DFT results

With HSE06+D3, we obtain for InAlCl6 (space group C2) (+1.5% uniaxial strain along [100]) an atomic volume of 26 Å³/atom.

With DFT-PBEsol, we obtain for In<sub>2</sub>Al<sub>5</sub>Sb<sub>6</sub>As (space group R3m, No. 160) an atomic volume of 30 Å³/atom.